HSE06 predicts that Al1 Be1 Ga1 Se4 (space group #82) (under biaxial strain of -0.8% in the (001) plane) (remark: without LO-TO splitting) has a highest optical phonon frequency at Γ of 491 cm⁻¹.